When tetragonal ZnMgOsTa (P4mm) (at 8 GPa) is calculated with PBE, the density of states within about 0.2 eV of the Fermi level is 0.473 states/eV per atom and the mean Fermi velocity is 4.374 10⁵ m/s.